First-principles data

Within ωB97M-V/SMD//B3LYP-D4, the second transition state in the aqueous cleavage of the Sn-O bond of Sn(CH3)(OH)2-OSn(OH)2CH3 (a cluster model of a tin-oxo resist) by HBr (3 further explicit waters, etchant at 1 mol/L, its parts already together, a path on which the metal first binds the new group; at this point: Sn-O breaks) is found to have a Wiberg bond index of the Sn–O bond to the leaving group of 0.06, an IAO atomic charge at the Sn centre of 1.67 e and an IAO-derived partial atomic charge on the O being displaced of -0.91 e.
Within ωB97M-V/SMD//B3LYP-D4, the first intermediate in the aqueous cleavage of the Sn-O bond of Sn(CH3)(OH)2-OSn(OH)2CH3 (a cluster model of a tin-oxo resist) by two HF (3 further explicit waters, etchant at 1 mol/L, its parts already together, a path on which the metal first binds the new group; at this point: with the bond whole and a new group other than water on the metal) is found to have a Wiberg bond index of the Sn–O bond to the leaving group of 0.39.